DFT results

formula	case	method	Si-C bond distance (bond to the leaving group) [Å]
intermediate in the aqueous cleavage of the Si-C bond of Si(CH3)(OH)2-CH3 (a cluster model of a low-k organosilicate) by acid hydrolysis with H3O⁺	3 further explicit waters, etchant at 1 mol/L, dissociative path; at this point: with the bond broken and nothing in its place	B3LYP-D4/C-PCM	3.086
intermediate in the aqueous cleavage of the Si-C bond of Si(OH)3-CH3 (a cluster model of a low-k organosilicate) by water	6 further explicit waters, in pure water, dissociative path; at this point: with the bond broken and nothing in its place	B3LYP-D4/C-PCM	3.171